Calculated properties

| crystal | space group | case | functional | La self-force constant along the softest principal axis [eV/Å²] | La self-force constant in the principal direction of intermediate stiffness [eV/Å²] | on-site force constant of La along the stiffest direction [eV/Å²] |
|---|---|---|---|---|---|---|
| C | Fd-3m | La on C's site, charge +1 | DFT (r2SCAN) | 32.8 | 32.8 | 79.4 |